Calculated properties

When C12H11BrN2O2 [P-1] is calculated with r2SCAN+SOC, the valence spin splitting is 0.00 meV, the valence spin splitting coefficient α is 0.00 eV Å, the conduction spin splitting is 0.00 meV and the conduction spin splitting coefficient α is 0.00 eV Å.

We ran r2SCAN+SOC on trigonal BaAlNpO6 [P312, no. 149] and found that its valence spin splitting is 210 meV, its conduction spin splitting is 35 meV and its conduction spin splitting coefficient α is 0.14 eV Å.